First-principles data

At the r2SCAN level, NaAg<sub>2</sub>GaF<sub>6</sub> [P2<sub>1</sub>/c] shows a main component V<sub>zz</sub> of the EFG tensor at Ga of -0.35 ×10²¹ V/m², an electric field gradient asymmetry η at the gallium nucleus of 0.73, an absolute value of the nuclear quadrupole coupling constant of gallium of 1.44 MHz and a highest zero-field quadrupole resonance frequency of the Ga nuclei of 0.783 MHz.
According to r2SCAN, Zr<sub>2</sub>Mo<sub>4</sub>Zn<sub>3</sub>C<sub>3</sub> [C2/c] has a main component V<sub>zz</sub> of the EFG tensor at Zr of 4.37 ×10²¹ V/m², an electric field gradient asymmetry η at the zirconium nucleus of 0.54, an absolute value of the nuclear quadrupole coupling constant of zirconium of 18.6 MHz and a highest zero-field quadrupole resonance frequency of the Zr nuclei of 5.32 MHz.
At the r2SCAN+rVV10 level, C<sub>6</sub>H<sub>8</sub>CuIN<sub>2</sub> [P2<sub>1</sub>/c] shows a main component V<sub>zz</sub> of the EFG tensor at Cu of -4.89 ×10²¹ V/m², an electric field gradient asymmetry η at the copper nucleus of 0.60, an absolute value of the nuclear quadrupole coupling constant of copper of 26.0 MHz, a highest zero-field quadrupole resonance frequency of the Cu nuclei of 13.8 MHz, a main component V<sub>zz</sub> of the EFG tensor at I of 26.8 ×10²¹ V/m² and an electric field gradient asymmetry η at the iodine nucleus of 0.98.
At the r2SCAN level, BaAgScS<sub>3</sub> [P2<sub>1</sub>/m] shows a main component V<sub>zz</sub> of the EFG tensor at Ag of 4.36 ×10²¹ V/m², an electric field gradient asymmetry η at the silver nucleus of 0.11, a main component V<sub>zz</sub> of the EFG tensor at Ba of -3.88 ×10²¹ V/m², an electric field gradient asymmetry η at the barium nucleus of 0.18, an absolute value of the nuclear quadrupole coupling constant of barium of 22.1 MHz and a highest zero-field quadrupole resonance frequency of the Ba nuclei of 11.1 MHz.
At the r2SCAN+rVV10 level, BaLa<sub>5</sub>Se<sub>8</sub> [I-4] shows a main component V<sub>zz</sub> of the EFG tensor at Ba of 3.23 ×10²¹ V/m², an electric field gradient asymmetry η at the barium nucleus of 0.00, an absolute value of the nuclear quadrupole coupling constant of barium of 18.5 MHz and a highest zero-field quadrupole resonance frequency of the Ba nuclei of 9.23 MHz.
At the r2SCAN level, CuAu<sub>2</sub>F<sub>6</sub> [C2/c] shows a main component V<sub>zz</sub> of the EFG tensor at Cu of 23.4 ×10²¹ V/m², an electric field gradient asymmetry η at the copper nucleus of 0.16, an absolute value of the nuclear quadrupole coupling constant of copper of 124 MHz and a highest zero-field quadrupole resonance frequency of the Cu nuclei of 62.5 MHz.
According to r2SCAN, Ba<sub>3</sub>YRhO<sub>6</sub> [R-3c] has a main component V<sub>zz</sub> of the EFG tensor at Ba of 11.8 ×10²¹ V/m², an electric field gradient asymmetry η at the barium nucleus of 0.45, an absolute value of the nuclear quadrupole coupling constant of barium of 67.2 MHz, a highest zero-field quadrupole resonance frequency of the Ba nuclei of 34.7 MHz, a main component V<sub>zz</sub> of the EFG tensor at Y of -16.4 ×10²¹ V/m² and an electric field gradient asymmetry η at the yttrium nucleus of 0.00.
According to r2SCAN+rVV10, C10H8Br2CuI2N2 [C2/c] has a main component V<sub>zz</sub> of the EFG tensor at Br of 28.0 ×10²¹ V/m², an electric field gradient asymmetry η at the bromine nucleus of 0.05, an absolute value of the nuclear quadrupole coupling constant of bromine of 209 MHz and a highest zero-field quadrupole resonance frequency of the Br nuclei of 105 MHz.
At the r2SCAN level, Rh2Ir3 [I4/mmm] shows a main component V<sub>zz</sub> of the EFG tensor at Rh of -0.54 ×10²¹ V/m² and an electric field gradient asymmetry η at the rhodium nucleus of 0.00.
At the r2SCAN+rVV10 level, C10H12N2O6S2 [P21/c] shows a main component V<sub>zz</sub> of the EFG tensor at N of 8.60 ×10²¹ V/m², an electric field gradient asymmetry η at the nitrogen nucleus of 0.15, an absolute value of the nuclear quadrupole coupling constant of nitrogen of 4.25 MHz, a highest zero-field quadrupole resonance frequency of the N nuclei of 3.35 MHz, a main component V<sub>zz</sub> of the EFG tensor at S of -1.51 ×10²¹ V/m² and an electric field gradient asymmetry η at the sulfur nucleus of 0.55.
At the r2SCAN level, Ta<sub>2</sub>CAs [P6<sub>3</sub>/mmc] shows a main component V<sub>zz</sub> of the EFG tensor at Ta of 2.23 ×10²¹ V/m², an electric field gradient asymmetry η at the tantalum nucleus of 0.00, an absolute value of the nuclear quadrupole coupling constant of tantalum of 171 MHz, a highest zero-field quadrupole resonance frequency of the Ta nuclei of 36.6 MHz, a main component V<sub>zz</sub> of the EFG tensor at C of 0.13 ×10²¹ V/m² and an electric field gradient asymmetry η at the carbon nucleus of 0.00.
At the r2SCAN+rVV10 level, InGa2Bi2 [P4/mbm] shows a main component V<sub>zz</sub> of the EFG tensor at In of 3.55 ×10²¹ V/m², an electric field gradient asymmetry η at the indium nucleus of 0.00, an absolute value of the nuclear quadrupole coupling constant of indium of 66.3 MHz, a highest zero-field quadrupole resonance frequency of the In nuclei of 11.0 MHz, a main component V<sub>zz</sub> of the EFG tensor at Ga of -0.71 ×10²¹ V/m² and an electric field gradient asymmetry η at the gallium nucleus of 0.82.
At the r2SCAN+rVV10 level, Rb<sub>2</sub>LiInBi<sub>2</sub> [Ibam] shows a main component V<sub>zz</sub> of the EFG tensor at Rb of -1.45 ×10²¹ V/m², an electric field gradient asymmetry η at the rubidium nucleus of 0.06, an absolute value of the nuclear quadrupole coupling constant of rubidium of 4.69 MHz, a highest zero-field quadrupole resonance frequency of the Rb nuclei of 2.35 MHz, a main component V<sub>zz</sub> of the EFG tensor at Li of -0.052 ×10²¹ V/m² and an electric field gradient asymmetry η at the lithium nucleus of 0.58.
According to r2SCAN, CuMg<sub>7</sub>O<sub>8</sub> [P4/mmm] has a main component V<sub>zz</sub> of the EFG tensor at Cu of 3.50 ×10²¹ V/m², an electric field gradient asymmetry η at the copper nucleus of 0.00, an absolute value of the nuclear quadrupole coupling constant of copper of 18.6 MHz and a highest zero-field quadrupole resonance frequency of the Cu nuclei of 9.31 MHz.
At the r2SCAN level, Ta3VRu2 [Cmmm] shows a main component V<sub>zz</sub> of the EFG tensor at V of 1.43 ×10²¹ V/m², an electric field gradient asymmetry η at the vanadium nucleus of 0.00, an absolute value of the nuclear quadrupole coupling constant of vanadium of 1.79 MHz and a highest zero-field quadrupole resonance frequency of the V nuclei of 0.385 MHz.
At the r2SCAN+rVV10 level, rhombohedral BiLi2RbI6 [R-3, #148] shows a main component V<sub>zz</sub> of the EFG tensor at Rb of -2.56 ×10²¹ V/m², an electric field gradient asymmetry η at the rubidium nucleus of 0.00, an absolute value of the nuclear quadrupole coupling constant of rubidium of 8.25 MHz, a highest zero-field quadrupole resonance frequency of the Rb nuclei of 4.12 MHz, a main component V<sub>zz</sub> of the EFG tensor at Li of 0.00 ×10²¹ V/m² and a main component V<sub>zz</sub> of the EFG tensor at Bi of -0.96 ×10²¹ V/m².
At the r2SCAN+rVV10 level, K<sub>2</sub>NaCaI<sub>5</sub> [Cmc2<sub>1</sub>] shows a main component V<sub>zz</sub> of the EFG tensor at Na of -0.90 ×10²¹ V/m², an electric field gradient asymmetry η at the sodium nucleus of 0.77, an absolute value of the nuclear quadrupole coupling constant of sodium of 2.27 MHz, a highest zero-field quadrupole resonance frequency of the Na nuclei of 1.24 MHz, a main component V<sub>zz</sub> of the EFG tensor at Ca of -0.89 ×10²¹ V/m² and an electric field gradient asymmetry η at the calcium nucleus of 0.79.
According to r2SCAN, YNiSi [I4<sub>1</sub>md] has a main component V<sub>zz</sub> of the EFG tensor at Si of 2.37 ×10²¹ V/m² and an electric field gradient asymmetry η at the silicon nucleus of 0.46.
At the r2SCAN level, Mg<sub>2</sub>Ge [Pnma] shows a main component V<sub>zz</sub> of the EFG tensor at Ge of 2.37 ×10²¹ V/m², an electric field gradient asymmetry η at the germanium nucleus of 0.30, an absolute value of the nuclear quadrupole coupling constant of germanium of 11.2 MHz and a highest zero-field quadrupole resonance frequency of the Ge nuclei of 1.86 MHz.
At the r2SCAN level, SrMgPt [P4/nmm] shows a main component V<sub>zz</sub> of the EFG tensor at Sr of 0.98 ×10²¹ V/m², an electric field gradient asymmetry η at the strontium nucleus of 0.00, an absolute value of the nuclear quadrupole coupling constant of strontium of 7.20 MHz, a highest zero-field quadrupole resonance frequency of the Sr nuclei of 1.20 MHz, a main component V<sub>zz</sub> of the EFG tensor at Mg of 0.25 ×10²¹ V/m² and an electric field gradient asymmetry η at the magnesium nucleus of 0.00.
At the r2SCAN level, MgAg<sub>2</sub>In<sub>2</sub> [P-3m1] shows a main component V<sub>zz</sub> of the EFG tensor at In of -9.16 ×10²¹ V/m², an electric field gradient asymmetry η at the indium nucleus of 0.00, an absolute value of the nuclear quadrupole coupling constant of indium of 171 MHz and a highest zero-field quadrupole resonance frequency of the In nuclei of 28.5 MHz.
At the r2SCAN+rVV10 level, C4H18B10N2 [C2/c] shows a main component V<sub>zz</sub> of the EFG tensor at N of -2.42 ×10²¹ V/m², an electric field gradient asymmetry η at the nitrogen nucleus of 0.19, an absolute value of the nuclear quadrupole coupling constant of nitrogen of 1.20 MHz and a highest zero-field quadrupole resonance frequency of the N nuclei of 0.955 MHz.
At the r2SCAN+U+rVV10 level, NaTlCuCl<sub>6</sub> [C2] shows a main component V<sub>zz</sub> of the EFG tensor at Na of 0.32 ×10²¹ V/m², an electric field gradient asymmetry η at the sodium nucleus of 0.67, an absolute value of the nuclear quadrupole coupling constant of sodium of 0.803 MHz, a highest zero-field quadrupole resonance frequency of the Na nuclei of 0.430 MHz, a main component V<sub>zz</sub> of the EFG tensor at Tl of 16.4 ×10²¹ V/m² and an electric field gradient asymmetry η at the thallium nucleus of 0.29.
According to r2SCAN, Y<sub>2</sub>HfAlN [P4/mmm] has a main component V<sub>zz</sub> of the EFG tensor at Y of -12.1 ×10²¹ V/m², an electric field gradient asymmetry η at the yttrium nucleus of 0.30, a main component V<sub>zz</sub> of the EFG tensor at Hf of -61.3 ×10²¹ V/m², an electric field gradient asymmetry η at the hafnium nucleus of 0.00, an absolute value of the nuclear quadrupole coupling constant of hafnium of 4996 MHz and a highest zero-field quadrupole resonance frequency of the Hf nuclei of 1071 MHz.
At the r2SCAN+rVV10 level, C<sub>8</sub>H<sub>8</sub>Cd<sub>2</sub>N<sub>16</sub> [P2<sub>1</sub>/c] shows a main component V<sub>zz</sub> of the EFG tensor at Cd of 6.81 ×10²¹ V/m² and an electric field gradient asymmetry η at the cadmium nucleus of 0.07.
At the r2SCAN level, CaFeCoC2 [I-4m2] shows a main component V<sub>zz</sub> of the EFG tensor at Co of 1.37 ×10²¹ V/m², an electric field gradient asymmetry η at the cobalt nucleus of 0.00, an absolute value of the nuclear quadrupole coupling constant of cobalt of 13.9 MHz, a highest zero-field quadrupole resonance frequency of the Co nuclei of 2.98 MHz, a main component V<sub>zz</sub> of the EFG tensor at C of 1.02 ×10²¹ V/m² and an electric field gradient asymmetry η at the carbon nucleus of 0.61.
At the r2SCAN+rVV10 level, CsLiB<sub>2</sub>Br<sub>8</sub> [R-3] shows a main component V<sub>zz</sub> of the EFG tensor at Cs of 1.57 ×10²¹ V/m², an electric field gradient asymmetry η at the cesium nucleus of 0.00, an absolute value of the nuclear quadrupole coupling constant of cesium of 0.131 MHz, a highest zero-field quadrupole resonance frequency of the Cs nuclei of 0.028 MHz, a main component V<sub>zz</sub> of the EFG tensor at Li of 0.00 ×10²¹ V/m² and a main component V<sub>zz</sub> of the EFG tensor at B of -0.123 ×10²¹ V/m².
According to r2SCAN, La<sub>2</sub>Cu<sub>4</sub>Zn<sub>3</sub>Ga [P-4m2] has a main component V<sub>zz</sub> of the EFG tensor at La of 2.03 ×10²¹ V/m², an electric field gradient asymmetry η at the lanthanum nucleus of 0.63, an absolute value of the nuclear quadrupole coupling constant of lanthanum of 10.1 MHz, a highest zero-field quadrupole resonance frequency of the La nuclei of 2.08 MHz, a main component V<sub>zz</sub> of the EFG tensor at Ga of -2.21 ×10²¹ V/m² and an electric field gradient asymmetry η at the gallium nucleus of 0.00.
At the r2SCAN level, LaMg<sub>2</sub>N<sub>2</sub> [P-3m1] shows a main component V<sub>zz</sub> of the EFG tensor at La of -15.3 ×10²¹ V/m², an electric field gradient asymmetry η at the lanthanum nucleus of 0.00, an absolute value of the nuclear quadrupole coupling constant of lanthanum of 76.3 MHz, a highest zero-field quadrupole resonance frequency of the La nuclei of 16.3 MHz, a main component V<sub>zz</sub> of the EFG tensor at Mg of 1.04 ×10²¹ V/m² and an electric field gradient asymmetry η at the magnesium nucleus of 0.00.
According to r2SCAN+rVV10, Cs3Sb2 [C2/c] has a main component V<sub>zz</sub> of the EFG tensor at Sb of 26.1 ×10²¹ V/m², an electric field gradient asymmetry η at the antimony nucleus of 0.87, an absolute value of the nuclear quadrupole coupling constant of antimony of 343 MHz and a highest zero-field quadrupole resonance frequency of the Sb nuclei of 92.5 MHz.
At the r2SCAN level, YZrIn<sub>2</sub> [Cmmm] shows a main component V<sub>zz</sub> of the EFG tensor at Y of -3.57 ×10²¹ V/m², an electric field gradient asymmetry η at the yttrium nucleus of 0.63, a main component V<sub>zz</sub> of the EFG tensor at Zr of -4.71 ×10²¹ V/m², an electric field gradient asymmetry η at the zirconium nucleus of 0.55, an absolute value of the nuclear quadrupole coupling constant of zirconium of 20.0 MHz and a highest zero-field quadrupole resonance frequency of the Zr nuclei of 5.71 MHz.
At the r2SCAN level, La3MgZn8 [R3m] shows a main component V<sub>zz</sub> of the EFG tensor at Mg of -0.16 ×10²¹ V/m², an electric field gradient asymmetry η at the magnesium nucleus of 0.00, an absolute value of the nuclear quadrupole coupling constant of magnesium of 0.770 MHz and a highest zero-field quadrupole resonance frequency of the Mg nuclei of 0.231 MHz.